According to DFT-r2SCAN, SrPd in Fm3̄m (without spin polarization) has a computed band gap of 0.0 eV.